DFT results

We ran r²SCAN on LaY3Te4F4 (#10) (remark: doubtful: the cell and its end members may not have kept one structure) and found that its energy of mixing from LaTeF and YTeF in the R-3m structure is 43.15 meV/atom.
When LaYTe2F2 (#10) is calculated with LDA (remark: doubtful: it includes the strain energy of another functional's geometry), the energy of mixing from LaTeF and YTeF in the R-3m structure is 14.75 meV/atom.